Calculated properties

GaAl3P4 (gallium aluminum phosphide) (P-43m), Re at the Al position (ReAl), alloy with an ordered atomic arrangement by r2SCAN -> net atomic charge of Re from Bader analysis, defect charge state +2 0.74 e, net atomic charge of Re from Bader analysis, defect charge state +1 0.66 e, net atomic charge of Re from Bader analysis, defect charge state 0 0.56 e, net atomic charge of Re from Bader analysis, defect charge state -1 0.46 e
bromellite (beryllium monoxide), Re at the Be position (ReBe) by r2SCAN -> net atomic charge of Re from Bader analysis, defect charge state +4 2.78 e, net atomic charge of Re from Bader analysis, defect charge state +3 2.48 e, net atomic charge of Re from Bader analysis, defect charge state +2 2.06 e, net atomic charge of Re from Bader analysis, defect charge state +1 1.61 e, net atomic charge of Re from Bader analysis, defect charge state 0 1.14 e, net atomic charge of Re from Bader analysis, defect charge state -1 0.62 e